First-principles data

PBE+D3(BJ) predicts that CdCl2 [R-3m] (remark: without LO-TO splitting) has a top optical phonon of 224 cm-1.
RPBE predicts that a two-dimensional crystal of ordered W0.5Mo0.5S2 has an electron affinity of 4.13 eV.
GFN1-xTB (tight binding) predicts that ordered In0.5Ga0.5N [R3m, No. 160] (biaxial ε∥ = -1.2%, (0001) plane) has a volume of 14.7 Å³/atom.
PW91 gives gamma-Nb4N3 (biaxially strained by +1.5% in the (110) plane, cell otherwise fixed) a calculated band gap of 0.00 eV. In experiments on unstrained Nb4N3 (tetragonal, I4/mmm), the band gap is 0 eV (a metal, no gap).